First-principles data

Formula; Space group; System; Functional; Remark; Result; lab value
ZrCo4P2 (001); P42/mnm, No. 136; 7.0 Å film; GGA-PBEsol; -; E_vac − EF 4.61 eV; -
CaCdC4N4S4; C2, No. 5; -; GGA-PBEsol; doubtful: the cell and its end members may not have kept one structure; mixing energy relative to CaC2N2S2 and CdC2N2S2 in the C2/c structure 4.312 meV atom⁻¹; -
Rb2SeCl6; Fm-3m, No. 225; sulfur at the selenium position, 1 in 4; r²SCAN; -; "cell length a 10.05 angstrom; average distance from the dopant site to its 6 nearest neighbors 2.335 angstrom; ΔV_atom/V_atom -0.935 %"; -
Cr3Si-type Ti3Pt; -; lead at the titanium position, 1 in 24; AM05; -; density of states N(E) averaged over approximately EF ± 0.4 eV 1.182 states/eV per atom; -
rock-salt ZnO; Fm-3m, No. 225; -; HSE03; -; calculated minimum direct band gap 3.620 eV; ZnO (wurtzite, P63mc): band gap 3.2 eV
TiO; P-62m; Ce substituting for Ti (6-fold site), 5.56% Ce; r²SCAN; -; "cell length a 5.036 angstrom; unit cell dimension c 2.921 angstrom; average distance from the dopant site to its 6 nearest neighbors 2.284 angstrom; ΔV_atom/V_atom 4.236 %"; -
anti-ReO3 Cu3N; -; molybdenum at the copper position, 1 in 24; HSE; -; "calculated energy gap between occupied and unoccupied states 0.108 eV; net μ_spin per cell 1 μ_B"; -
Sr2RuRhSi2; P-4m2, No. 115; germanium at the silicon position, 12.5% Ge; r²SCAN; doubtful: it relaxed to a cell whose proportions differ from the given one's by over 8%; density of states N(E) averaged over approximately EF ± 0.4 eV 0.506 states/eV per atom; -
SrCa4O5; C2/m; (010) surface, 5.1 Å film; HISS; doubtful: it includes the strain energy of another functional's geometry; surface energy per unit area 1.75 J/m²; -
Pd5Au2Cu; I4/mmm, No. 139; -; GGA-PBEsol; -; bulk modulus B 192 GPa; -
Sc3HfPd4; R-3m, No. 166; -; GGA-PBEsol; -; density of states N(E) averaged over approximately EF ± 0.4 eV 0.773 states/eV per atom; -
Sc3Zr2Co2; -; film with its surfaces parallel to the (001) planes, about 15 Å thick (on the ordered crystal's own axes), with Y for the outermost Sc; HSE; -; calculated bandgap 0.00 eV; -
Ti5Ni6Al (001); Immm, No. 71; 17.9 Å film; vdW-DF2; doubtful: it includes the strain energy of another functional's geometry; surface energy per unit area 1.47 J/m²; -
MgTa2Pd9; P4/mmm, No. 123; neutral tantalum vacancy, 24-atom cell; GGA-PBEsol; -; density of states N(E) averaged over approximately EF ± 0.4 eV 0.655 states/eV per atom; -
Sr5Ga2Bi; Fmmm; Zn substituting for Ga, 1 in 8; vdW-DF3-opt1; doubtful: it includes the strain energy of another functional's geometry; energy of substitution 0.56 eV; -
AgGa2AsSe2; I-4m2; (100) surface, 4.0 Å film; GGA-PBEsol; -; surface energy per unit area 0.40 J/m²; -
PbZrO3; Imma, No. 74; scandium at the zirconium position, 1 in 6; vdW-DF-C09; doubtful: it includes the strain energy of another functional's geometry; energy of substitution 1.87 eV; -
NaSrAs; F-43m, No. 216; neutral sodium vacancy, 24-atom cell, from the pure elements; r2SCAN+D4; doubtful: it includes the strain energy of another functional's geometry; defect formation enthalpy ΔHf 2.11 eV; -
ilmenite NiTiO3; -; bismuth at the titanium position, 1 in 8; r²SCAN; "not the ground state; doubtful"; net μ_spin per cell 17 μ_B; -
ZrPd5As; P4/mmm, No. 123; titanium at the zirconium position, 1 in 4; GGA-PBEsol; -; energy of substitution 0.78 eV; -
Ba2CuP2O8 (001); C2/m, No. 12; 6.6 Å film; HSE; not the ground state; highest spin magnetic moment among all atomic sites 0.766 μ_B; -
LuCd8S9; Cm; close pair; HSE; -; "calculated largest energy gap near the Fermi level 2.176 eV; calculated energy gap between occupied and unoccupied states 0.000 eV"; -
Ru3Ir2; P-6m2, No. 187; gold at the iridium position (site 1 of 2), 6.25% Au; vdW-DF; -; density of states N(E) averaged over approximately EF ± 0.4 eV 0.942 states/eV per atom; -
Fe7Ga; I4/mmm; neutral Ga vacancy, 32-atom cell; PBEsol+DMFT; -; "largest lasting magnetic moment of any d shell in the paramagnetic regime 2.302 μ_B; largest equal-time local magnetic moment of any d shell 2.599 μ_B"; -
Ti3In; Fm-3m; -; r2SCAN-L; -; magnetic moment per atom 0.56 μ_B/atom; -
SrTlO2Br (010); P21/m, No. 11; 8.7 Å film; HSE; -; ionization potential (IP) 6.44 eV; -
HfNiAuAl; P-3m1; Zr substituting for Hf, 1 in 8; HSE12s; -; density of states N(E) averaged over approximately EF ± 0.4 eV 0.350 states/eV per atom; -
ScCu5Sn2; P4/mmm, No. 123; -; GGA-PBEsol; -; density of states N(E) averaged over approximately EF ± 0.4 eV 0.334 states/eV per atom; -
TiZn3; -; film with its surfaces parallel to the (0001) planes, about 8 Å thick, with Ag for the outermost Zn; HSE; -; E_vac − EF 4.62 eV; -
Ba4Cu4TeSSe4; P-1, No. 2; -; HSE; -; average volume per atom 26.3 Å3/atom; -
In5Al; Cmmm; neutral In vacancy (site 3 of 3), 36-atom cell; r²SCAN; -; density of states N(E) averaged over approximately EF ± 0.4 eV 0.438 states/eV per atom; -
NbAs2; C2/m, No. 12; bismuth at the arsenic position (8-fold site), 1 in 24; r²SCAN; -; "cell length a 9.441 angstrom; unit-cell edge length b 3.439 angstrom; unit cell dimension c 7.876 angstrom; average distance from the dopant site to its 8 nearest neighbors 2.955 angstrom; ΔV_atom/V_atom 1.466 %"; -